compound	system	theory	remark	energy of the transition state relative to the neutral dangling bond alone, H2 in the gas and a hole at the valence edge of 4H-SiC [eV]
C dangling bond (backed by three Si, a C adatom over a second-layer C) near the interface of nitrided SiO2 on the polar faces of 4H-SiC	0.5 Å into the amorphous SiO2 from interface 1, the Si face, (0001), of 4H-SiC against nitrided SiO2, total charge +1, reaction: C-H + H in a bond of the channel → bare C + H2	HISS	one path at one site in one model; the bonds that change differ from those named; an end point may not be fully relaxed; more than one step, with one saddle converged; the same calculation in HSE06 missed its lab check	-1.32